Simulation summary

| Crystal | Symmetry | System | Method | Remark | Calculated band gap [eV] | experiment |
|---|---|---|---|---|---|---|
| C10H6Cl2N2S2 | P-1 | at 3 GPa | optB88-vdW | - | 2.08 | - |
| Cd<sub>6</sub>S<sub>2</sub>Se<sub>3</sub>Te | Cm, monoclinic | +1.6% biaxial strain parallel to (001) | HSE06 | - | 1.27 | - |
| MgScAlTe<sub>4</sub> | I-4, tetragonal | uniaxial strain ∥ [110]: +0.5% | WC | - | 1.28 | - |
| YRuZn4 | F-43m | - | r²SCAN | - | 0.00 | - |
| ordered Hf<sub>2.5</sub>Zr<sub>0.5</sub>O | C2, monoclinic | - | r²SCAN | - | 0.00 | - |
| UAuCu<sub>4</sub> | F-43m, cubic | uniaxial strain ∥ [001]: +0.8% | HSE06 | not the ground state | 0.00 | unstrained UAuCu4 (AuBe5 type, F-43m): band gap = 0 eV (a metal, no gap) |
| Nb4Cu3 | P6/mmm | - | HISS | - | 0.00 | - |
| BaAg2MnS4 | I222 | - | MS1 | - | 0.00 | - |
| zinc-blende Si<sub>0.5</sub>Ge<sub>0.5</sub> | F-43m, cubic | - | WC | - | 0.47 | Si0.5Ge0.5 (alloy, amorphous): optical gap = 1.43 eV (film, hydrogenated a-Si,Ge:H, about 50 at.% Ge, magnetron sputtered, Tauc plot) |
| C<sub>2</sub>Cl<sub>6</sub>Zn | P2<sub>1</sub>/c, monoclinic | at 2 gigapascals | LDA | - | 3.19 | - |
| C<sub>4</sub>H<sub>5</sub>N<sub>3</sub>O<sub>5</sub> | P-1, triclinic | - | HISS | - | 4.03 | - |
| Cs<sub>3</sub>SO<sub>4</sub>Cl | P-43m, cubic | - | HSE06 | - | 5.33 | - |